First-principles data

1. Ca₂N (calcium nitride) (R-3m): r²SCAN+rVV10 vibrational free energy (50 K) 47 meV/atom, vibrational free energy (100 K) 45 meV/atom, vibrational free energy (200 K) 34 meV/atom, vibrational free energy (298 K) 13 meV/atom, vibrational free energy (600 K) -91 meV/atom, vibrational free energy (1000 K) -287 meV/atom
2. double perovskite Ca₂ScNbO₆: r2SCAN strongest infrared line 229 cm-1, strongest infrared line's intensity 1666 km/mol, total infrared intensity 13812 km/mol, highest polar longitudinal frequency 751 cm-1
3. SrBiO₂Br (Cmcm): r2SCAN static dielectric constant 12.9
4. TeO3 (C2/m): r²SCAN+rVV10 energy above hull 72 meV/atom, cohesive energy 3.71 eV/atom, density 5.39 g/cm³, formation energy with spin-orbit coupling -0.926 eV/atom; vs experiment: TeO3 (R-3c): formation enthalpy = -348 kJ/mol (298 K); TeO3 (amorphous, α): density = 5.075 g/cm³ (289 K)